First-principles data

When Al6InAs3Sb4 (space group R3m) is calculated with DFT-r2SCAN, the ρ_calc is 4.286 g/cm³, the average distance from each atom to its closest neighbor is 2.572 Å, the lattice constant a is 4.255 Å, the lattice constant c is 73.28 Å and the mean Al-site bond distance (CN = 4) is 2.597 Å.

We ran DFT-PBEsol on AlCr5Ti6 (space group Immm) and found that its ρ_calc is 5.716 g/cm³, its average distance from each atom to its closest neighbor is 2.562 Å, its lattice constant a is 4.276 Å, its b-axis lattice constant is 6.117 Å, its lattice constant c is 12.76 Å and its mean first-shell distance ⟨R⟩ for the Cr site is 2.706 Å.